At the GGA-PBE level, AlScO3 (C2/m) (at 12 GPa) shows a cell parameter a of 13.17 Å, a b lattice parameter of 2.958 Å, a c-axis length of 5.636 Å, a crystallographic density D_x of 4.120 g/cm^3, a mean NN distance of 1.906 Å and a mean Al-site bond distance (CN = 7) of 2.098 Å. In the lab, AlScO3 (perovskite, Pnma) at ambient pressure shows a density of 4.28 g/cm³.
At the mBJ level, Hf2Zr3O10 (I4/mmm) (+3.6% biaxial strain in the (001) plane) shows an effective mass of electrons of 1.26 m0.
At the GGA-PBE level, TiMo3N4 (P-6m2, no. 187) (-0.75% isotropic strain within the (0001) plane) shows a (0001) out-of-plane strain of 0.418 %.
According to GGA-PBE, HfIr3 (Pm-3m) has a crystallographic density D_x of 20.14 g/cm^3, a mean NN distance of 2.803 Å, a cell parameter a of 3.964 Å and a mean Hf-site bond distance (CN = 12) of 2.803 Å. In the lab, it shows a = 3.935 Å (L1_2).
At the MACE-MPA-0 (machine-learned potential) level, BaCaTi2O6 (R3m) shows a mean atomic volume of 12.7 Å³/atom.
According to GGA-PBE, LuAlO3 (C2/m, no. 12) has a mean Lu-site bond distance (CN = 6) of 2.250 Å.
According to rev-vdW-DF2, MoReS4 (P-6m2) (at 2 GPa) has a relative volume change of -4.024 %.
According to optB88-vdW, Na3As (Fm-3m) (-1.5% uniaxial strain along [110]) has a lowest Γ-point phonon frequency excluding acoustic modes (imaginary reported as negative) of 98.60 cm⁻¹.
According to LDA, Co2NiSi6 (Cmmm, no. 65) has an electronic density of states near the Fermi level (within about 0.4 eV) of 0.259 states/eV per atom.
According to HSE06, Ba2Zn3As2O2 (I4/mmm, no. 139) (cell parameters taken from Sr2Zn3As2O2) has a computed energy band gap of 0.88 eV.
At the GFN1-xTB (tight binding) level, ZrSi5C6 (P3m1) shows an effective mass of electrons of 2.39 m0.
At the GGA-PBEsol level, Ca3MgF8 (Cmmm, no. 65) (-1% isotropic strain within the (010) plane) shows a computed energy band gap of 6.62 eV.